DFT results

Crystal, Symmetry, Functional, Result
Zr2Mg, "C2/m, No. 12", r²SCAN, lattice constant a 5.608 Å; lattice constant b 3.239 Å; lattice constant c 7.992 Å; density 4.864 g/cm³; mean distance to the nearest neighbour 3.132 Å; β of the conventional cell 103.5 °
RhAg2Sc3Ge3, "Amm2, No. 38", GGA-PBEsol, formation energy -0.75 eV/atom